Computed values

## Mg$_2$CdIn$_6$Ge$_3$P$_{12}$ (I$\bar{4}$2m, no. 121)
r2SCAN results
V/N: 23.9 Å³ per atom